Calculated properties

a shorted capacitor of polar (Pca21) HfO2 (001) between W(110) electrodes, 8 cation planes thick, bcc W strained to fit the film, abrupt single-domain model, polarization counted from cubic fluorite, with 1/2 O added for each outermost cation at its top interface, polarized away from the top interface
functional: RPBE on r²SCAN+rVV10 geometries
remark: not checked against measurements; includes any change in the interface's reconstruction
uncorrected change in energy on oxygen uptake by the stoichiometric interface, with O₂ at 0 K as reference: -3.46 eV per O added